Calculated properties

Ag$_{2}$Ba$_{2}$CS [P$\bar{6}$m2, no. 187] by r2SCAN meta-GGA -> density of states N(E) averaged over approximately E$_{F}$ ± 0.4 eV 0.166 states/eV per atom
SbAs [C2/m] by revTPSS -> density of states N(E) averaged over approximately E$_{F}$ ± 0.4 eV 0.166 states/eV per atom
TlYbSSe [R3m, no. 160] by r2SCAN meta-GGA -> density of states N(E) averaged over approximately E$_{F}$ ± 0.4 eV 1.261 states/eV per atom
Si$_{2}$CGe [R3m, no. 160] by DFT (PBEsol) -> density of states N(E) averaged over approximately E$_{F}$ ± 0.4 eV 0.212 states/eV per atom
Cd$_{4}$Te$_{3}$Se [Pm$\bar{3}$m, no. 221] by DFT (PBEsol) (remark: doubtful) -> density of states N(E) averaged over approximately E$_{F}$ ± 0.4 eV 0.325 states/eV per atom
ZrHfNiCo$_{3}$Si$_{4}$ [P2, no. 3] by DFT (PBEsol) -> density of states N(E) averaged over approximately E$_{F}$ ± 0.4 eV 0.609 states/eV per atom, mixing enthalpy with respect to Cmmm Co$_{4}$HfZrSi$_{4}$ and Cmmm Ni$_{4}$HfZrSi$_{4}$ 9.471 meV per atom
Ni$_{5}$CoFe$_{2}$ [Pmmm, no. 47], Al-for-Fe substitution, 1/8 substitution by r2SCAN meta-GGA -> density of states N(E) averaged over approximately E$_{F}$ ± 0.4 eV 0.491 states/eV per atom, spin polarisation near the Fermi level -42.46 %, total spin moment m$_{s}$ of the cell 40.66 Bohr magnetons, highest spin magnetic moment among all atomic sites 3.084 Bohr magnetons
CoMnP [Pnma, no. 62], B-for-P substitution, 12.5% B-doped by DFT (PBEsol) -> density of states N(E) averaged over approximately E$_{F}$ ± 0.4 eV 0.630 states/eV per atom, spin polarisation near the Fermi level -3.00 %, total spin moment m$_{s}$ of the cell 22.05 Bohr magnetons, highest spin magnetic moment among all atomic sites 2.417 Bohr magnetons
rocksalt tantalum carbide, neutral C-site vacancy, calculated in a cell of 32 atoms by DFT (PBE) -> density of states N(E) averaged over approximately E$_{F}$ ± 0.4 eV 0.320 states/eV per atom
Ti$_{2}$CN [Pmmn, no. 59], O-for-N substitution, 1/8 substitution by DFT (PBEsol) -> density of states N(E) averaged over approximately E$_{F}$ ± 0.4 eV 0.296 states/eV per atom
A15 niobium-germanium, Bi-for-Ge substitution, 25% Bi-doped by DFT (PBEsol) (remark: doubtful) -> density of states N(E) averaged over approximately E$_{F}$ ± 0.4 eV 0.887 states/eV per atom
InAl$_{3}$ [I4/mmm, no. 139], Ge-for-In substitution, 1/9 substitution by DFT (PBE) (remark: doubtful) -> density of states N(E) averaged over approximately E$_{F}$ ± 0.4 eV 0.382 states/eV per atom